Calculated properties

With rev-vdW-DF2, we obtain for CH3CH2I(ads) on Rh(111) with an initial acetylacetonate coverage of 1.9 per nm² (1.57 nm² cell, acac: acetylacetonate) (remark: this method missed its lab check on clean surfaces) an adsorption energy, with more negative values meaning stronger binding of -1.14 eV.
With RPBE//rev-vdW-DF2, we obtain for CH3CH2OH adsorbed on the Ir(111) surface with 1.9 preadsorbed EtCp ligands per nm² (in-plane cell area 1.61 nm²) (remark: the same calculation in rev-vdW-DF2 missed its lab check on clean surfaces) an adsorption energy, with more negative values meaning stronger binding of -0.11 eV.
Calculations on Ti(NMe2)4 adsorbed on Si0.5Ge0.5(100), with OH on each dimer's Si and H on its Ge, on alternate sides of the row (coverage 0.82 per nm², intact) with RPBE-D3//r2SCAN+rVV10 (remark: not checked against measurements; one random arrangement of the alloy) yield an Ead (negative values indicate attraction to the surface) of -1.01 eV.
With optB88-vdW//rev-vdW-DF2, we obtain for CH3I* on Pt(111) (remark: the same calculation in rev-vdW-DF2 missed its lab check) an adsorption energy, with more negative values meaning stronger binding of -1.07 eV and a formation energy taking CH4(g), HI(g) and H2(g) as reference states of -0.44 eV.